InB2N2P [P3m1] by r2SCAN => CBM effective mass 0.23 m0